MnTe (F-43m): theory against experiment

Lattice constant a
- calculated, r2SCAN: 6.38 Å
- calculated, HSE06: 6.419 Å
- calculated, PBEsol: 6.242 Å
- measured: 6.338 Å (α, zinc blende, 298 K)

Néel temperature
- calculated, r2SCAN: 72 K
- measured: 60 K (zincblende, approximate, thick layer)